We ran r²SCAN on Ag$_{8}$BSe$_{6}$ (space group Pmn2$_{1}$) and found that its formation energy is -0.15 eV per atom.
We ran r²SCAN+U on PuAm$_{6}$O$_{12}$ (space group R$\bar{3}$) and found that its formation energy is -3.35 eV per atom.
We ran r²SCAN on K$_{4}$SnAs$_{2}$F$_{14}$ (space group P$\bar{1}$) and found that its formation energy is -2.75 eV per atom.
When Zr3TaC4 (space group Cmmm) is calculated with r²SCAN, the formation energy is -0.96 eV per atom.
We ran r²SCAN on Y$_{2}$Al$_{3}$Si$_{2}$ (space group C2/m) and found that its formation energy is -0.57 eV per atom.
We ran r²SCAN on ordered AuGa$_{0.5}$Al$_{0.5}$ (space group R3m) and found that its formation energy is -0.19 eV per atom.
We ran r²SCAN on La$_{2}$ZnZrO$_{6}$ (space group R$\bar{3}$) and found that its formation energy is -3.28 eV per atom.
We ran r²SCAN+rVV10 on Ba$_{2}$CuSi (space group R3m) and found that its formation energy is -0.31 eV per atom.
When La$_{3}$PdGa$_{3}$Ge$_{2}$ (space group P$\bar{6}$2m) is calculated with r²SCAN, the formation energy is -0.81 eV per atom.
We ran r²SCAN on RbTaF$_{6}$ (space group R$\bar{3}$) and found that its formation energy is -3.52 eV per atom.
When Cr$_{2}$AmF$_{12}$ (space group P$\bar{1}$) is calculated with r²SCAN+U+rVV10, the formation energy is -2.87 eV per atom.
We ran r²SCAN+U on Mn$_{3}$OF$_{8}$ (space group Cc) and found that its formation energy is -2.57 eV per atom.